First-principles data

Within DFT (PBEsol), Al₂GaInP₃As (Pm, monoclinic) is found to have a mixing energy relative to Ga₂Al₂P₃As and In₂Al₂P₃As in the Pm structure of 2.008 meV/atom.